Calculated properties

A-type La2O3, point defect v_{La}, net spin 1 μB at charge 0 and 0 μB at charge -1, in a metastable form at charge 0 by r2SCAN meta-GGA (remark: the same atoms are lower as another defect; the host also self-traps holes; such energies were too low in their lab check) → E_opt (vertical), hole photoionization to the valence band from charge 0 0.54 eV
NiSi2, open step along [11-2] on the (111) surface, fluorite structure, unreconstructed, terrace ending in a whole Si-Ni-Si layer, one layer high, from the vicinal (021) surface with terraces 3.8 Å wide, second lowest-energy edge termination in PBEsol at midway chemical potentials, whose least coordinated atom is Ni with 4 neighbours, with 1 fewer Si atom per period than the crystal and its terraces would have by RPBE on rescaled PBEsol geometries (remark: rough, as it depends on the slab's thickness; such dipoles came out smaller than the few measured ones) → step dipole moment per repeat unit (positive when it reduces the work function) 0.149 D
Li–Fe pair (neutral atoms, isolated), lowest electronic state found by scalar-relativistic r2SCAN → HOMO eigenvalue at an interatomic distance of 1.3 Å -4.60 eV, HOMO eigenvalue at an interatomic distance of 1.4 Å -4.50 eV, HOMO eigenvalue at an interatomic distance of 1.5 Å -4.43 eV, HOMO eigenvalue at an interatomic distance of 1.6 Å -4.40 eV, HOMO eigenvalue at an interatomic distance of 1.8 Å -3.75 eV, HOMO eigenvalue at an interatomic distance of 2 Å -3.28 eV
amorphous InGaZnO4 quenched at 3 K/ps, O atom (bonded to 1 In, 2 Ga and 1 Zn at 1.92 to 2.25 Å), defect-free, quenched sample 8 by HSE06 on r2SCAN geometries (remark: such values missed their lab check; a learned potential made the glass) → ¹⁷O quadrupole coupling constant (C_Q) -1.73 MHz
(010) 180° domain wall in orthorhombic Pca21 Hf0.821Ce0.179O2, with the tetragonal pattern reversed and the polar layers in register, which is locally Pbca, one random arrangement of 168 sites by HSE06 on r2SCAN+rVV10 geometries (remark: not checked against measurements) → γ_DW -4 mJ/m², mean barrier for the wall to move one step, held flat (with oxygen crossing the cation plane) 351 mJ/m²
monoclinic ZrO2 (P21/c), point defect O_{i}, charge +1, spin 1/2, about C1 symmetry, nucleus: Zr with 8 O at 2.07 to 2.59 Å, 2.59 Å from the atom with the most spin by PBEsol on HSE06 geometries (remark: this charge is never the stable one; the isotropic part lacks core polarization) → Zr-91 spin-dipolar hyperfine constant A_dip (A∥ = A_iso + 2A_dip) 0.05 MHz
single Au atom on freestanding pristine monolayer 1T-PtS2, where it lands, in a periodic sheet of 48 atoms by HSE06+rVV10 on r2SCAN+rVV10 geometries (remark: the spin state depends on the k-mesh) → E_HOMO vs. vacuum level on the side with the atom -5.52 eV, E_LUMO − E_vac (atom side) -4.88 eV
cubic La3TlC (Pm-3m), r2SCAN structure by r2SCAN+SOC → ρ₀ × λ, isotropic constant electron mean free path 36.4 ×10⁻¹⁶ Ω m²
layered hexagonal (held flat) GaN with B on 6.25% of the cation sites, stress-free, one quasi-random Ga45B3N48 cell by r2SCAN+rVV10 → Bader charge of Ga (average) 1.70 e, Bader charge of B (average) 2.26 e, Bader charge of N (average) -1.73 e
post-reactive complex for MoO2I2 + Zn(C2H5)2 → MoO2(C2H5)I + Zn(C2H5)I (ligand exchange, gas phase), singlet by PBE0-D3(BJ)//ωB97X-D3(BJ) (remark: not checked against measurements) → enthalpy relative to the separated reactants at 298 K -100.3 kJ/mol
HfO2 in the polar orthorhombic Pca2_1 structure with Y replacing 6.25% and Si replacing 3.12% of the cations, charge-balanced by vacancies on 1.56% of the O sites, stress-free, one quasi-random Hf29Y2SiO63 cell, uniform polarization reversal with oxygen crossing the cation planes, through Pbcm by DFT-LDA (remark: the same calculation in r2SCAN+rVV10 missed its lab check; real films switch at far lower fields) → intrinsic coercive field for forward switching, from the steepest slope of the energy path 21.7 MV/cm, intrinsic coercive field from the maximum slope of the switching path, backward 21.3 MV/cm
LiNbO3-type LiTaO3, point defect Si_{i}, in the growth that favours it most, with chemical potentials relative to the elements of -0.76 eV for Si by r2SCAN with HSE06 band edges (remark: a lower state may be missing; the guest may have taken a host atom's site; not checked against measurements) → E_f(q = +4, E_F = E_VBM) -13.83 eV, formation energy (E_F = E_g/2) -2.96 eV
OH-terminated amorphous SiO2 (4.1 OH/nm²), reaction O-H* + SiH2I2 → O-SiH2I* + HI (first ligand exchange), 1.45 nm² cell by transition-state theory on ωB97M-V//r2SCAN+rVV10 (remark: r2SCAN+rVV10 missed its lab check on barriers; one patch of a glass that a learned potential made) → log₁₀ of the rate of crossing the barrier from the gas, per free site, in s⁻¹, at p = 1 Torr and T = 100 °C -4.1, log₁₀ of the rate of crossing the barrier from the gas, per free site, in s⁻¹, at p = 1 Torr and T = 200 °C -3.3, log₁₀ of the rate of crossing the barrier from the gas, per free site, in s⁻¹, at p = 1 Torr and T = 300 °C -2.8, log₁₀ of the rate of crossing the barrier from the gas, per free site, in s⁻¹, at p = 1 Torr and T = 400 °C -2.4, log k (base 10, s⁻¹) referenced to the adsorbed state, T = 100 °C -1.3, log k (base 10, s⁻¹) referenced to the adsorbed state, T = 200 °C 1.4
beta-Si3N4 (0001) surface, 6.0 NH2/nm² + 6.0 NH/nm², reaction Hf-N-H* + AlCl3 → Hf-N-AlCl2* + HCl (next cycle's ligand exchange; following N-H* + HfCl4 → N-HfCl3* + HCl and then N-HfCl3* + NH3 → N-HfCl2(NH2)* + HCl and then N-HfCl2(NH2)* + NH3 → N-HfCl(NH2)2* + HCl and then N-HfCl(NH2)2* + NH3 → N-Hf(NH2)3* + HCl; the grafted Hf is bonded to one N and two NH2 of the surface), 1.50 nm² cell by transition-state theory on HSE06-D3(BJ)//r2SCAN+rVV10 (remark: r2SCAN+rVV10 missed its lab check on barriers; the products lie above the transition state; the saddle may be that of another motion) → log k (base 10, s⁻¹) referenced to the adsorbed state, T = 100 °C -2.8, log k (base 10, s⁻¹) referenced to the adsorbed state, T = 200 °C 0.6, log k (base 10, s⁻¹) referenced to the adsorbed state, T = 300 °C 2.9, log k (base 10, s⁻¹) referenced to the adsorbed state, T = 400 °C 4.4
(2×1)-reconstructed Si(100) surface with each dimer capped by one NH2 and one H and all NH2 on the same side of the row, band of the Hf-N stretch of NH bonded to Hf and Si (mixed with the skeletal bend at Si bonded to N and three Si; one mode per cell) at the reacting site after the step N-H* + HfCl4 → N-HfCl3* + HCl, 1.2 nm² cell by rev-vdW-DF2 (remark: the product may have lower forms) → harmonic frequency 576 cm⁻¹
Mo(110) slab with a p(2×1) array of O adatoms in threefold-coordinated hollows (½ monolayer), C atom (bonded to 3 H and C; one of 2 alike) of intact adsorbed ZnEt2, coverage 0.89 per nm² by PBEsol ΔSCF on r2SCAN+rVV10 geometries (remark: not checked against measurements; at best metastable, as a reacted form is lower) → shift in carbon 1s binding energy from that of C bonded to 3 H and C in diethylzinc (DEZ) vapor, once the pre-adsorption surface work function is added -1.41 eV
4H-SiC, point defect Ir_{i}, net spin 1 μB at charge +2 and 0 μB at charge +1, in a metastable form at charge +1 by HSE06 + one-dimensional multiphonon theory (remark: one charge is never the lowest (negative U); a lower electronic state was found; such values missed their lab check badly, and real capture can be far faster) → direct nonradiative multiphonon hole capture cross section at T = 300 K, initial charge state +1 1.6e-20 cm², direct nonradiative multiphonon hole capture cross section at T = 150 K, initial charge state +1 9.3e-22 cm², direct nonradiative multiphonon hole capture cross section at T = 450 K, initial charge state +1 9.4e-20 cm², direct multiphonon rate coefficient for hole capture at T = 300 K into the defect with initial charge q = +1 1.5e-13 cm³/s, E_a(σ_p) near 300 K, q = +1 before capture 0.11 eV
gaseous Al(iPr-amd)3, iPr-amd: N,N'-diisopropylacetamidinato by PBE0-D3(BJ) → dipole moment μ 0.19 D, ε_HOMO -5.24 eV, computed HOMO–LUMO gap 5.01 eV, E_ZPE 1937.5 kJ/mol, standard molar entropy at 298 K 936 J/(mol K), wavenumber of the strongest IR-active mode in the harmonic approximation 1607 cm⁻¹
isolated Mo atom dissolved in a-SiO2 (OH:Si = 1:6), mean over cells' lowest sites by r2SCAN+rVV10 on r2SCAN geometries (remark: not checked against measurements; the glass is a bond-switching model) → trap level E_t − E_v (+3/+2) 0.45 eV, trap level E_t − E_v (+2/+1) 1.66 eV, trap level E_t − E_v (+1/0) 3.17 eV
hydroxylated α-Al2O3(0001), with 15.3 bridging OH per nm², B atom (bonded to 3 Cl, and to O of the surface) of intact adsorbed BCl3, coverage 0.73 per nm² by r2SCAN ΔSCF on r2SCAN+rVV10 geometries (remark: not checked against measurements; a bond of the surface opens) → ΔE_B(B 1s) relative to B bound to 3 Cl in BCl3(g) -2.57 eV, initial-state term of ΔE_B(B 1s) relative to B attached to 3 Cl in BCl3 gas -1.44 eV, final-state term of ΔBE(B 1s) vs. gas-phase BCl3 (reference B bonded to 3 Cl) -1.13 eV
gas-phase reaction PbEt2 → PbHEt + C2H4 by CCSD(T)//PBE0-D3(BJ) (remark: not checked against measurements) → enthalpy of reaction at 298 K 101.0 kJ/mol
Mo–Pd pair (neutral atoms, isolated), lowest electronic state found, the interaction energy over the bare nuclei's repulsion by scalar-relativistic r2SCAN (remark: not checked against measurements) → screening function χ at an internuclear separation of 0.3 Å 0.122, screening function χ at an internuclear separation of 0.35 Å 0.0979, screening function χ at an internuclear separation of 0.4 Å 0.0775, screening function χ at an internuclear separation of 0.45 Å 0.0616, screening function χ at an internuclear separation of 0.5 Å 0.0500, screening function χ at an internuclear separation of 0.6 Å 0.0343
splitting of the SiH2-Si bond by F⁻ at a (100)-type edge atom of a water-solvated ten-atom silicon cage with dangling bonds saturated by hydrogen, 3 further explicit waters, etchant at 1 mol/L, direct path with no adduct by ωB97M-V/SMD//B3LYP-D4 (remark: this method missed its lab check) → electronic energy of the entrance-channel complex relative to the separated-reactant asymptote -25.9 kJ/mol, electronic energy of the first transition state relative to the separated reactants (Si-F forms and Si-Si breaks) 20.9 kJ/mol, electronic energy of intermediate IM (target bond cleaved, entering group bonded to the central atom) measured from the separated-reactant limit 6.7 kJ/mol, electronic energy of the second transition state relative to the separated reactants (Si-O forms and H transfer) 35.0 kJ/mol, E_el(product complex) − E_el(separated reactants) -85.7 kJ/mol
clean Rh(111), surface Rh atom (bonded to 9 Rh, and to In of the adsorbate; level with the adsorbate-free surface's top heavy atom; one of 3 alike) beside reacted InCl3 (split into ClIn (on Rh) and 2 × Cl (on Rh)), coverage 1.01 per nm² by r2SCAN ΔSCF on r2SCAN+rVV10 geometries (remark: its lab check passed, but had no case like this; other products may be lower) → Rh 3d5/2 binding energy (referenced to the Fermi level, calibrated to one measured line) 306.83 eV, rhodium 3d5/2 core-electron binding energy shift (ΔCEBE) from the same level in the substrate -0.39 eV, Rh 3d5/2 initial-state shift vs. the substrate line -0.49 eV, final-state contribution to the Rh 3d5/2 core-level shift relative to the substrate peak 0.10 eV